Computed values

1. freestanding HfO<sub>2</sub> membrane with (011) faces and 8 cation layers, derived from the polar oIII polymorph (Pca2_1), c as polar axis, both surfaces N-substituted, each with 1 × 2 N replacing 1 × 3 O per 37 Å²: r²SCAN+rVV10 (remark: not checked against measurements) Δd_1,2/d<sub>bulk</sub> (cation layers counted from the positive-polarization face) -9.1 %, Δd_2,3/d<sub>bulk</sub> (cation layers counted from the positive-polarization face) 0.8 %, Δd_3,4/d<sub>bulk</sub> (cation layers counted from the positive-polarization face) -4.7 %, Δd_4,5/d<sub>bulk</sub> (cation layers counted from the positive-polarization face) 2.9 %, Δd_5,6/d<sub>bulk</sub> (cation layers counted from the positive-polarization face) 2.4 %, Δd_6,7/d<sub>bulk</sub> (cation layers counted from the positive-polarization face) -2.5 %